DFT results

Formula, Space group, System, Method, Remark, Result
amorphous HfO2 surface with an OH density of 6.7 nm⁻², -, "HfCl4 adsorbed on a full inhibitor layer of benzenethiol (bound by PhSH + OH* → C6H5S* + H2O; 4.2 per nm²), less one molecule per cell,, 1.19 nm² cell", transition-state theory on rev-vdW-DF2//r2SCAN+rVV10, not checked against measurements; one patch of a glass that a learned potential made; with estimated vibrations, Arrhenius activation energy of molecular desorption (250 °C) 0.88 eV; log10 of the rate constant of molecular desorption in s⁻¹ (150 °C) 8.1; log10 of the rate constant of molecular desorption in s⁻¹ (250 °C) 10.1; log10 of the rate constant of molecular desorption in s⁻¹ (350 °C) 11.5
MoN, Pnma, "dissolved W, rich limits set by the pure elements or spontaneous vacancies, ignoring other compounds", DFT (r2SCAN), "not checked against measurements; the perfect host can distort, which makes this less sure; this route is in doubt", "equilibrium activation energy of diffusion as an interstitial, from its most stable site (Mo-rich) 10.85 eV; equilibrium activation energy of diffusion as an interstitial, from its most stable site (N-rich) 11.88 eV"
a-InZnO (In:Zn = 1:3), -, "O atom (bonded to 3 Zn at 1.86 to 1.96 Å), defect-free, quenched sample 4", LAK on r2SCAN geometries, such values missed their lab check; a learned potential made the glass, quadrupole coupling C_Q of ¹⁷O 4.23 MHz
"bare Mo(110) versus dried amorphous SiO2, with strained, exposed Si and 1.4 free OH per nm²", -, "initial uptake of MoOCl4 with no inhibitor, precursor at 10 Pa", transition-state theory on r2SCAN+rVV10 (no better than guessing on published processes), "this method missed its lab check on sticking probabilities; first steps on ideal surfaces, not a film's selectivity; one patch of a glass that a learned potential made; the slab has a lower form; this approach missed its lab check on selectivity; uptake on Mo(110) may be too high; uptake on dried SiO2 may be too high", log10 of the uptake rate on Mo(110) over that on dried SiO2 (250 °C) 0.0; log10 of the uptake rate on Mo(110) over that on dried SiO2 (400 °C) 0.0; log10 of the uptake rate on Mo(110) over that on dried SiO2 (550 °C) 0.2
an isolated pair of neutral Sc and Y atoms, -, lowest electronic state found, scalar-relativistic r2SCAN, -, highest occupied orbital energy (0.25 Å apart) -3.49 eV; highest occupied orbital energy (0.3 Å apart) -4.27 eV; highest occupied orbital energy (0.35 Å apart) -3.80 eV; highest occupied orbital energy (0.4 Å apart) -3.49 eV; highest occupied orbital energy (0.45 Å apart) -3.54 eV; highest occupied orbital energy (0.5 Å apart) -3.74 eV
Si (Fd-3m) with C on 1.85% of the Si sites (9.2×10²⁰ cm⁻³), -, "periodic array of neutral dopants, at the undoped r2SCAN lattice, no spin-orbit coupling", LAK on r2SCAN geometries, not checked against measurements, number of free carriers per dopant in the host's bands 0.00
bare TiN(100) surface, -, "reaction [C5H7O2]* + Ru(dmbd)(CO)3 → [C5H7O2]Ru(dmbd)(CO)2* + CO (Ru(dmbd)(CO)3 = tricarbonyl(2,3-dimethylbutadiene)ruthenium) at a full inhibitor layer of acetylacetone (enol) (bound by Hacac → C5H7O2* + ½ H2; 3.4 per nm²), less one molecule per cell,, 1.78 nm² cell, gas at 10 Pa", transition-state theory on rev-vdW-DF2//r2SCAN+rVV10, "not checked against measurements; from a constrained structure, not a true saddle; its electronic state is in doubt; with estimated vibrations", log10 of the rate constant of the reaction from the adsorbed state in s⁻¹ (250 °C) -17.5
interstitial Cu at the Σ19 (331)[1-10] symmetric tilt grain boundary in diamond-cubic Si, -, "charge 0, one solute atom per 0.97 nm²", DFT (r2SCAN), not checked against measurements, segregation energy from an interstitial site in bulk Si (negative if bound) (most stable site) -0.32 eV